DFT results

* α-Al2O3, C_O-Ga_Al complex, charge -1, spin 1/2, about C1 symmetry, nucleus: Al with 5 O at 1.85 to 2.10 Å and 1 C at 1.98 Å, 1.98 Å from the atom with the most spin: r²SCAN on HSE06 geometries ²⁷Al quadrupolar coupling constant -10.9 MHz, ∫(ρ↑ − ρ↓) dV over the atom's Voronoi cell 0.024 electrons
* AlN, Hf_Al-Ti_Al complex, charge -1, spin 3/2, about C1 symmetry, nucleus: Al with 4 N at 1.82 to 1.91 Å, 3.12 Å from the atom with the most spin: PBEsol on HSE06 geometries (remark: the ground state is unsure) ²⁷Al quadrupolar coupling constant -3.38 MHz, ∫(ρ↑ − ρ↓) dV over the atom's Voronoi cell 0.021 electrons
* diamond (C), Al_C-B_C complex, charge -1, spin 1/2, about C3v symmetry, nucleus: Al with 3 C at 1.78 Å and 1 B at 1.86 Å, part of the defect, 1.86 Å from the atom with the most spin: DD-PBE0 on HSE06 geometries ²⁷Al quadrupolar coupling constant 15.0 MHz, ∫(ρ↑ − ρ↓) dV over the atom's Voronoi cell 0.168 electrons
* h-BN [P63/mmc], Al on B's site next to Be on B's site, at the measured lattice, charge +1, spin 1, about C1 symmetry, nucleus: Al with 4 N at 1.77 to 2.01 Å, part of the defect, 1.79 Å from the atom with the most spin: PBEsol on HSE06 geometries ²⁷Al quadrupolar coupling constant 8.95 MHz, ∫(ρ↑ − ρ↓) dV over the atom's Voronoi cell 0.008 electrons
* α-quartz GeO2 [P3121], Al on Ge's site next to Y on Ge's site, charge -1, spin 1/2, about C1 symmetry, nucleus: Al with 4 O at 1.72 to 1.81 Å, part of the defect, 1.81 Å from the atom with the most spin: r²SCAN on HSE06 geometries ²⁷Al quadrupolar coupling constant 11.4 MHz, ∫(ρ↑ − ρ↓) dV over the atom's Voronoi cell -0.011 electrons
* MgO [Fm-3m], Al on Mg's site next to interstitial H, charge +1, spin 1/2, about Cs symmetry, nucleus: Al with 6 O at 1.89 to 1.99 Å, part of the defect, 3.5 Å from the atom with the most spin: PBEsol on HSE06 geometries (remark: this charge is never the stable one) ²⁷Al quadrupolar coupling constant -3.91 MHz, ∫(ρ↑ − ρ↓) dV over the atom's Voronoi cell 0.005 electrons